With ωB97M-V//r²SCAN+rVV10 with a CCSD(T) cluster correction, we obtain for the etch step (*Si)2(*SiH)SiH + CF2(g) → (*Si)(*SiH)SiH-CF2-*Si (CF2 inserting into the Si-Si back bond) on Si(100)-(2×1), with one H on each dimer atom (1.18 nm² cell) (remark: not checked against measurements) an initial-state adsorption energy E_ads (negative values indicate binding) of -0.20 eV and an energy of the product relative to the separated reactants of -1.57 eV.